Simulation summary

With DFT-HSE06, we obtain for the (100) facet of Hf$_2$Ni$_2$Zn$_3$ in No. 12 (8.2 Å thick layer) a calculated band gap E$_g$ of 0.00 eV. With DFT-PBEsol, we obtain for a slab cut parallel to the (100) plane of CoCu$_2$Al$_4$ (~12 Å thick, indexed on the ordered crystal's axes, outermost Al replaced by In) a work function φ of 4.02 eV. Calculations on the (100) facet of Mg$_4$CuIn in No. 15 (7.6 Å thick layer) with WC yield an average DOS within approximately ±0.2 eV of the Fermi level of 0.516 states/eV per atom. Calculations on the (001) facet of Zr$_2$Ni$_7$ in No. 12 (11.9 Å thick layer) with DFT-r2SCAN yield an average DOS within approximately ±0.2 eV of the Fermi level of 1.030 states/eV per atom. Calculations on the (100) facet of CuCN$_2$ in No. 63 (5.9 Å thick layer) with DFT-r2SCAN (remark: doubtful: the cells may differ in a second way, such as a distortion that only some of them made, so their differences needn't come from the stated change) yield an average DOS within approximately ±0.4 eV of the Fermi level of 0.234 states/eV per atom. With DFT-r2SCAN, we obtain for a neutral magnesium vacancy defect (4-fold site) in RbMg$_4$Sb$_3$ in No. 166 (32-atom cell, chemical potentials of the pure elements) a defect formation enthalpy ΔH$_f$ of 2.00 eV. Calculations on the (10$\bar{1}$0) facet of Nb$_2$CrFe$_3$ in No. 194 (12.5 Å thick layer) with BEEF-vdW (remark: doubtful) yield a calculated band gap E$_g$ of 0.00 eV. With r2SCAN+rVV10, we obtain for a neutral Pd interstitial in Y2Rh3PdIn2 in P3m1 (32-atom cell, from the pure elements) a defect formation enthalpy ΔH$_f$ of -0.82 eV.